Computed values

AlN(0001) with its top Al layer fully capped by OH and H2O in a 3:1 ratio, surface O atom (bonded to Al, and to Si of the adsorbate; level with the adsorbate-free surface's top heavy atom) beside reacted SiH2Cl2 (split into ClH2Si (on O) and Cl (with no bond to the surface)), coverage 1.00 per nm² | r²SCAN+rVV10 (remark: the slab has an unscreened polarization field; the surface is metastable, as it has a lower form; other products may be lower) | d_O-Al 1.73 angstrom | d(O–Si_ads) 1.60 angstrom
gas-phase ligand exchange via proton transfer InCl3 + CH3C(O)OH → In(CH3C(O)O)Cl2 + HCl | PW6B95-D3(BJ)//ωB97X-D3(BJ) (remark: the same calculation in ωB97M-V missed its lab check on activation energies) | enthalpy of the singlet transition state relative to the separated reactants at 298 K -5.3 kJ mol⁻¹
wurtzite CdS (P63mc) with Al on 6.25% of the Cd sites (1.2×10²¹ cm⁻³), periodic array of neutral dopants, at the undoped r2SCAN+rVV10 lattice, no spin-orbit coupling | HSE06 on r²SCAN geometries (remark: not checked against measurements) | Fermi level position above the CBM (pristine host, same electron density, compensating jellium) 1.424 eV
water-induced B-N bond scission in the B(OH)2-NHBH2 model cluster for boron nitride, aqueous phase, 3 further explicit waters, in pure water, an alternative to the lowest path found, associative path | ωB97M-V/C-PCM//B3LYP-D4 (remark: this method missed its lab check; a structure keeps a stray imaginary mode) | Δ‡G at 25 °C (greatest increase from the reactants or any preceding local minimum) 122.8 kJ mol⁻¹
surface-hydroxylated α-Al2O3(0001) with bridge-bonded OH at an areal density of 15.3 nm⁻², band of the bend of OH bonded to two Al (mixed with the bend of OH bonded to two Al and Ti; the 3rd highest in wavenumber of 3 such; 2 modes per cell) at the reacting site after the step O-SiMe3* + TiCl4 → O-TiCl3* + SiMe3Cl (earlier: SiMe3(NMe2) binds at O-H and loses NMe2 as HNMe2), 1.4 nm² cell | r²SCAN+rVV10 (remark: such values missed their lab check in r2SCAN+rVV10; the product may have lower forms; less sure, as it couples to atoms that were held) | harmonic wavenumber of the lowest mode in the band 815 cm⁻¹ | highest harmonic normal-mode frequency within the band 824 cm⁻¹
non-crystalline Ga-Zn oxide of metal composition Ga:Zn = 5:1, O atom (bonded to 2 Ga and 1 Zn at 1.82 to 1.99 Å), defect-free, quenched sample 5 | r²SCAN with semicore states (remark: such values missed their lab check; a learned potential made the glass) | ¹⁷O quadrupole coupling constant (C_Q) 5.58 MHz
the reaction W(cyclo[CCHCHCHCHCH])* → W* + cyclo[CCHCHCHCHCH]* on Si-terminated tetragonal WSi2(112) precovered with 14.5 Si per nm², 1.24 nm² cell | rev-vdW-DF2 (remark: this method missed its lab check on clean surfaces' barriers; an adsorbed state may be short-lived; the surface itself rearranges; the layer rearranges into a lower form than its reference; the search may have missed a lower arrangement of the layer) | transition-state energy relative to the separately adsorbed products 0.98 eV
α-cristobalite SiO2(101) surface with 4.9 single silanol groups/nm², reaction O-AlMe2* + tBuOH → O-AlMe(OtBu)* + CH4 (co-reactant's ligand exchange; following O-H* + AlMe3 → O-AlMe2* + CH4; the grafted Al is bonded to one O and one OH of the surface), 1.63 nm² cell | HSE06-D3(BJ)//r²SCAN+rVV10 with a ωB97M-V cluster correction (remark: r2SCAN+rVV10 missed its lab check on barriers) | barrier height ΔE‡ referenced to the adsorbed reactant state 1.00 eV | saddle-point energy relative to the reactant asymptote -0.11 eV | activation barrier for the reverse reaction, starting from the adsorbed products 1.36 eV